Calculations on KTl3Br6 (No. 14) with r²SCAN+rVV10 yield a mean Bader basin volume (K) of 21.3 Å³, a mean Bader basin volume (Tl) of 27.7 Å³ and a mean Bader basin volume (Br) of 38.6 Å³.